VRe₃(110) in #223 / DFT (r2SCAN) / surface energy per unit area 3.11 J m⁻²
V₃Re₂Os₂Al in #166 / DFT (r2SCAN) / formation energy per atom -0.49 eV atom⁻¹
BaLu₂ZnO₅ in #71 / hybrid DFT (HSE06) / computed direct gap Eg^dir 4.50 eV
needle-like SrHfSe₃ in #62 / hybrid DFT (HSE06) / computed direct gap Eg^dir 0.89 eV